First-principles data

r²SCAN+rVV10 gives C22H26O4 in P-1 an electron mass (at 9° from a) of 1.2 m_e and an electron mass (at 12° from [1−10]) of 7.5 m_e.
r²SCAN predicts that BaMgZnO3 in Cmcm has an energy of formation of -2.42 eV per atom.
r²SCAN predicts that Y6AuS5 in C2/m has a reflectance (450 nm) of 42 %, a reflectance (550 nm) of 57 %, a reflectance (633 nm) of 62 % and a reflectance (650 nm) of 62 %.
r²SCAN gives Y3Ga5O12 in Ia-3d a bulk modulus of 176 GPa. When it is measured, the bulk modulus is 175 GPa (garnet, single crystal, from measured elastic constants, Brillouin scattering).
r²SCAN+rVV10 predicts that K2GaSb2 in Pnma has a distance to the next valence band of 0.00 eV.
r²SCAN gives Y2Ni4GeSi3 in P-4m2 an energy of formation of -0.82 eV per atom.
r²SCAN+U gives LiMnPuO6 in P-31c a field gradient Vzz (Li) of -0.008 ×10²¹ V/m², a field gradient's asymmetry (Li) of 0.00, a quadrupole coupling size (Li) of 0.0074 MHz, a highest NQR line (Li) of 0.0037 MHz, a field gradient Vzz (Mn) of -0.37 ×10²¹ V/m² and a field gradient's asymmetry (Mn) of 0.00.
r²SCAN predicts that Sr2Os3B5 in C2 has an electrons per atom (filled shells, Os 5d) of 7.0, a band centre from the Fermi level (filled shells, Os 5d) of -3.38 eV, an electrons per atom (filled shells, B 2p) of 2.6 and a band centre from the Fermi level (filled shells, B 2p) of -4.31 eV.
r²SCAN+U+rVV10 predicts that Rb3K3NiBr8 in R-3m has a mean Bader charge (Rb) of 0.84 e, a mean Bader charge (K) of 0.84 e, a mean Bader charge (Ni) of 1.07 e and a mean Bader charge (Br) of -0.76 e.
r²SCAN+rVV10 predicts that Rb3AcBi2S6 in C2/m has a distance to the next valence band of 0.12 eV.
r²SCAN predicts that Y2TaRu5B2 in P4/mbm has a states at Fermi level with spin-orbit coupling of 0.57 per eV per atom and a cohesive energy with spin-orbit coupling of 6.40 eV/atom.
r²SCAN predicts that Ti2Ir3Al2 in R-3m has an interband ε2 (0.5 eV) of 30, an interband ε2 (0.75 eV) of 12, an interband ε2 (1 eV) of 9.6, an interband ε2 (1.25 eV) of 13, an interband ε2 (1.5 eV) of 20 and an interband ε2 (2 eV) of 19.